Simulation summary

Task: estimate the mBJ result for zinc blende ZnO.
Answer: calculated widest gap near the Fermi level 2.494 eV and calculated gap between filled and empty levels 2.494 eV
In the lab, ZnO (F-43m) shows a band gap of 3.27 eV (zinc blende).

Task: estimate the rSCAN result for the yttrium sesquioxide(010) surface in No. 60 (5.8 Å film).
Answer: calculated band gap 3.15 eV
In experiments on bulk Y2O3 (cubic, Ia-3), the band gap is 5.6 eV.